First-principles data

| compound | symmetry | system | method | HSE06 ΔE<sub>form</sub>(H_i, q = +1) at the top of the valence band with the chemical potential taken from H<sub>2</sub> gas [eV] |
|---|---|---|---|---|
| Sr3LaAlNb4SiO14 | P21 | interstitial H | the study of a defect in HSE06 (with r2SCAN's lattice and size correction) | 1.45 |